| Crystal | Case | Method | Remark | Energy of the molecule beside the bond before it reacts (relative to the free gas and the empty glass) [eV] |
|---|---|---|---|---|
| densified form of amorphous SiO2 | reaction Si-O + HCl → Si-Cl + H-O of one molecule with one Si-O bond, one representative site, d(Si–O) = 1.62 Å, ∠Si–O–Si = 137°, attacked Si bound to 4 O, leaving O to 2 Si | rev-vdW-DF2 on r²SCAN+rVV10 geometries | not checked against measurements; the glass is a bond-switching model | 1.36 |
| non-crystalline GeSe | reaction Ge-Ge + NH3 → Ge-NH2 + H-Ge of one molecule with one Ge-Ge bond, at one 2.5 Å bond picked for a low transition state, with the attacked Ge bonded to 4 Ge, and the leaving Ge to 3 Se and 1 Ge at angles of 92°, 93° and 148° to the bond | PBE0-D3(BJ) on r²SCAN+rVV10 geometries | not checked against measurements; a learned potential made the glass | 0.51 |
| amorphous CaMgSi2O6 | reaction Si-O + HF → Si-F + H-O of one molecule with one Si-O bond, at one 1.62 Å bond picked for a low transition state, with the attacked Si bonded to 4 O, and the leaving O to 1 Si and 2 Mg at angles of 110° and 120° to the bond | r²SCAN+rVV10 | not checked against measurements; a learned potential made the glass; other bonds change too; the search is unsure in glasses with a metal | -0.58 |
| SiOₓ (amorphous, x = 1.75, cell formula Si40O70) | reaction Si-Si + HBr → Si-Br + H-Si of one molecule with one Si-Si bond, at one representative 2.38 Å bond, attacked Si coordinated to 3 O and 1 Si, leaving Si coordinated to 3 O and 1 Si at 107°, 108° and 118° to that bond | r²SCAN on r²SCAN+rVV10 geometries | not checked against measurements; the glass is a bond-switching model | 0.44 |
| non-crystalline GeS2 | reaction Ge-S + H2 → Ge-H + H-S of one molecule with one Ge-S bond, for one 2.25 Å Ge–S bond chosen for its low-energy transition state, attacked Ge coordinated by 4 S, leaving S by 2 Ge, Ge–S–Ge angle 104° | r²SCAN on r²SCAN+rVV10 geometries | not checked against measurements; a learned potential made the glass; other bonds change too; the molecule is no longer intact at the start; includes a lasting rearrangement of the glass | -0.06 |
| FSG (SiOF) with 7 at.% F (modeled as Si36F8O68) | reaction Si-O + H2S → Si-SH + H-O of one molecule with one Si-O bond, for one 1.63 Å Si–O bond chosen for its low-energy transition state, attacked Si coordinated by 4 O, leaving O by 2 Si, Si–O–Si angle 132° | PBE0-D3(BJ) on r²SCAN+rVV10 geometries | not checked against measurements; the glass is a bond-switching model | -0.48 |
| amorphous HfAl2O5 | reaction Hf-O + H2 → Hf-H + H-O of one molecule with one Hf-O bond, at one 2.09 Å bond picked for a low transition state, with the attacked Hf bonded to 6 O, and the leaving O to 2 Al and 1 Hf at angles of 99° and 111° to the bond | PBE0-D3(BJ) on r²SCAN+rVV10 geometries | not checked against measurements; a learned potential made the glass; the search is unsure in glasses with a metal | 0.65 |
| non-crystalline Si4O5N2 | reaction Si-N + HBr → Si-Br + H-N of one molecule with one Si-N bond, cleavage of one typical 1.73 Å bond between the attacked Si (bonded to 3 O, 1 N) and N (bonded to 3 Si, at 111° and 117° to the cleaved bond) | r²SCAN+rVV10 | not checked against measurements; a learned potential made the glass | -0.43 |
| hydrogenated amorphous silicon carbide (SiC:H) with 42% H (modelled as Si40C44H60) | reaction Si-CH3 + CH3OH → Si-OCH3 + CH4 of one molecule with one Si-CH3 bond, at one 1.86 Å bond picked as typical, with the attacked Si bonded to 4 C, and the leaving C to 3 H and 1 Si at angles of 107°, 113° and 114° to the bond | r²SCAN+rVV10 | not checked against measurements; the glass is a bond-switching model | 0.24 |
| H-free amorphous silicon oxycarbide with 9 at.% C (Si42C10O64 model) | reaction Si-O + HBr → Si-Br + H-O of one molecule with one Si-O bond, one site picked for a low-lying TS, d(Si–O) = 1.65 Å, ∠Si–O–Si = 92°, attacked Si bound to 3 O + 1 C, leaving O to 2 Si | r²SCAN on r²SCAN+rVV10 geometries | not checked against measurements; the glass is a bond-switching model | -0.25 |
| non-crystalline Ga2O3 | reaction Ga-O + NH3 → Ga-NH2 + H-O of one molecule with one Ga-O bond, at a typical 2.01 Å bond making Ga–O–Ga angles of 112° and 136°, target Ga bonded to 6 O, leaving O to 3 Ga | r²SCAN+rVV10 | not checked against measurements; a learned potential made the glass; other bonds change too; the search is unsure in glasses with a metal; includes a lasting rearrangement of the glass | 1.08 |
| non-crystalline InGaZnO4 | reaction Ga-O + NH3 → Ga-NH2 + H-O of one molecule with one Ga-O bond, attack at Ga with 4 O nearest neighbors, breaking a typical 1.84 Å bond to O, which has 2 Ga and 1 Zn neighbors and bond angles of 111° and 113° with that bond | PBE0-D3(BJ) on r²SCAN+rVV10 geometries | not checked against measurements; a learned potential made the glass; other bonds change too; the search is unsure in glasses with a metal | 1.08 |
| non-crystalline GeSe2 | reaction Se-Se + CH3OH → Se-OCH3 + H-Se of one molecule with one Se-Se bond, at one typical 2.34 Å bond, attacked Se bonded to 1 Se and 1 Ge, leaving Se bonded to 1 Se and 1 Ge at 98° to the bond | PBE0-D3(BJ) on r²SCAN+rVV10 geometries | not checked against measurements; a learned potential made the glass; counted from a lower form of the glass | -0.55 |
| hydrogen-containing amorphous carbon (36 at.% H, cell formula C96H54) | reaction C=C + HCl → C(Cl)-CH of one molecule with one C=C bond, at one 1.34 Å bond picked for a low transition state, with the attacked C bonded to 3 C, and the double bond's other C to 1 H and 2 C at angles of 110° and 126° to the bond | rev-vdW-DF2 on r²SCAN+rVV10 geometries | not checked against measurements; the glass is a bond-switching model | -0.24 |
| phosphosilicate glass with one P to eight Si (modelled as Si32P4O74) | reaction P=O + H2 → P(H)-OH of one molecule with one P=O bond, at one 1.45 Å bond picked as typical, with the attacked P bonded to O at 1.45, O at 1.55, O at 1.58 and O at 1.58 Å, and the double bond's O to 1 P | PBE0-D3(BJ) on r²SCAN+rVV10 geometries | not checked against measurements; the glass is a bond-switching model | -0.14 |
| a-Si:H with C_H = 10 at.% (simulation cell: H12Si108) | reaction Si-H + NH3 → Si-NH2 + H2 of one molecule with one Si-H bond, for a typical Si–H bond of 1.5 Å, d(Si–H) = 1.50 Å and d(Si–Si) = 2.35, 2.36, 2.36 Å at the attacked Si, departing H coordinated to 1 Si | r²SCAN on r²SCAN+rVV10 geometries | not checked against measurements; a learned potential made the glass; some cells of the glass have a lower form | 1.44 |
| non-crystalline HfSiO4 | reaction Si-O + NH3 → Si-NH2 + H-O of one molecule with one Si-O bond, for cleavage of one 1.59 Å bond chosen for its low final-state energy, with attack on Si bound to 4 O and the leaving O bridging 1 Si and 1 Hf at 103° | r²SCAN on r²SCAN+rVV10 geometries | not checked against measurements; a learned potential made the glass; the search is unsure in glasses with a metal | -0.12 |
| amorphous SiO2 with one OH group to six Si (modelled as Si36O75H6) | reaction Si-OH + H2S → Si-SH + H2O of one molecule with one Si-OH bond, at one 1.62 Å bond picked as typical, with the attacked Si bonded to 4 O, and the leaving O to 1 H and 1 Si at an angle of 114° to the bond | PBE0-D3(BJ) on r²SCAN+rVV10 geometries | not checked against measurements; the glass is a bond-switching model | -0.50 |
| non-crystalline As2Se3 | reaction As-Se + HCl → As-Cl + H-Se of one molecule with one As-Se bond, for one 2.42 Å As–Se bond chosen for its low-energy transition state, attacked As coordinated by 3 Se, leaving Se by 2 As, As–Se–As angle 105° | PBE0-D3(BJ) on r²SCAN+rVV10 geometries | not checked against measurements; a learned potential made the glass | -0.43 |
| non-crystalline MgAl2O4 | reaction Mg-O + HF → Mg-F + H-O of one molecule with one Mg-O bond, at one 2.01 Å bond chosen for a low-lying TS, where the attacked Mg has 5 O neighbors and the leaving O has 2 Al and 1 Mg, at 98° and 151° to the bond | r²SCAN+rVV10 | not checked against measurements; a learned potential made the glass; other bonds change too; the search is unsure in glasses with a metal | -0.62 |
| non-crystalline WO3 | reaction W-O + HCl → W-Cl + H-O of one molecule with one W-O bond, one representative site, d(W–O) = 1.93 Å, ∠W–O–W = 109°, attacked W bound to 6 O, leaving O to 2 W | r²SCAN on r²SCAN+rVV10 geometries | not checked against measurements; a learned potential made the glass; its cells are open ones, with large voids; the search is unsure in glasses with a metal | -0.24 |
| amorphous Si2N2O | reaction Si-N + H2S → Si-SH + H-N of one molecule with one Si-N bond, at one 1.73 Å bond picked as typical, with the attacked Si bonded to 1 O and 3 N, and the leaving N to 3 Si at angles of 108° and 111° to the bond | r²SCAN on r²SCAN+rVV10 geometries | not checked against measurements; a learned potential made the glass | 0.48 |
| non-crystalline LaAlO3 | reaction Al-O + H2S → Al-SH + H-O of one molecule with one Al-O bond, one site chosen for a low-lying TS, bond length 1.73 Å, attacked Al neighbors: 4 O, leaving O neighbors: 2 Al + 1 La, angles to the bond: 114°, 138° | rev-vdW-DF2 on r²SCAN+rVV10 geometries | not checked against measurements; a learned potential made the glass; other bonds change too; the search is unsure in glasses with a metal; includes a lasting rearrangement of the glass | 1.08 |
| amorphous SiBCN with 8% H (modelled as Si28B24N54C8H10) | reaction B-N + HBr → B-Br + H-N of one molecule with one B-N bond, at one 1.47 Å bond picked for a low product, with the attacked B bonded to 3 N, and the leaving N to 3 B at angles of 96° and 118° to the bond | r²SCAN+rVV10 | not checked against measurements; the glass is a bond-switching model; this glass's gap and easiest reactions may be those of defects | -0.39 |
| non-crystalline Zn2SiO4 | reaction Si-O + H2 → Si-H + H-O of one molecule with one Si-O bond, for cleavage of one 1.65 Å bond chosen for its low final-state energy, with attack on Si bound to 4 O and the leaving O bridging 1 Si and 2 Zn at 91° and 111° to the cleaved bond | r²SCAN+rVV10 | not checked against measurements; a learned potential made the glass; the search is unsure in glasses with a metal | 0.16 |
| SiOₓ (amorphous, x = 1.5, cell formula Si44O66) | reaction Si-O + NH3 → Si-NH2 + H-O of one molecule with one Si-O bond, one site picked for a low-lying product, d(Si–O) = 1.63 Å, ∠Si–O–Si = 153°, attacked Si bound to 4 O, leaving O to 2 Si | r²SCAN+rVV10 | not checked against measurements; the glass is a bond-switching model | -0.40 |
| amorphous TiO2 | reaction Ti-O + CH3OH → Ti-OCH3 + H-O of one molecule with one Ti-O bond, at one 1.96 Å bond picked as typical, with the attacked Ti bonded to 6 O, and the leaving O to 3 Ti at angles of 99° and 102° to the bond | PBE0-D3(BJ) on r²SCAN+rVV10 geometries | not checked against measurements; a learned potential made the glass; other bonds change too; the search is unsure in glasses with a metal | 0.26 |
| borosilicate glass with a 4:15 molar ratio of boron to silicon (model composition Si30B8O72) | reaction B-O + H2 → B-H + H-O of one molecule with one B-O bond, attack on B with 3 O ligands, at one bond of length 1.37 Å selected for a low TS, leaving O attached to 1 B and 1 Si at 124° relative to the bond | r²SCAN on r²SCAN+rVV10 geometries | not checked against measurements; the glass is a bond-switching model | 0.01 |
| non-crystalline Hf2Si2O5N2 | reaction Si-O + H2 → Si-H + H-O of one molecule with one Si-O bond, single typical site: bond length 1.63 Å, Si under attack with 1 O and 3 N neighbors, departing O with 2 Si neighbors and a bond angle of 132° | PBE0-D3(BJ) on r²SCAN+rVV10 geometries | not checked against measurements; a learned potential made the glass; the search is unsure in glasses with a metal | -0.25 |
| non-crystalline HfO2 | reaction Hf-O + H2S → Hf-SH + H-O of one molecule with one Hf-O bond, at a typical 2.01 Å bond making Hf–O–Hf angles of 104° and 137°, target Hf bonded to 5 O, leaving O to 3 Hf | r²SCAN on r²SCAN+rVV10 geometries | not checked against measurements; a learned potential made the glass; other bonds change too; the search is unsure in glasses with a metal | 5.13 |
| amorphous SiCN:H with a hydrogen content of 21 at.% (simulation cell Si46N32C26H28) | reaction Si-N + H2 → Si-H + H-N of one molecule with one Si-N bond, at a typical 1.79 Å bond making Si–N–Si angles of 115° and 124°, target Si bonded to 4 N, leaving N to 3 Si | r²SCAN+rVV10 | not checked against measurements; the glass is a bond-switching model; this glass's gap and easiest reactions may be those of defects | 0.46 |
| non-crystalline Y2O3 | reaction Y-O + NH3 → Y-NH2 + H-O of one molecule with one Y-O bond, attack on the Y of an YO6 unit at one 2.19 Å bond chosen for a low saddle point, leaving O shared by 3 Y at 113° and 124° to that bond | PBE0-D3(BJ) on r²SCAN+rVV10 geometries | not checked against measurements; a learned potential made the glass; other bonds change too; the search is unsure in glasses with a metal; includes a lasting rearrangement of the glass | -0.54 |